{"formula": "Al₃Ga₂P₂As₃", "sg": "Cm", "xc": "HLE17", "hole effective mass m_h* harmonically averaged over directions [m₀]": 0.308}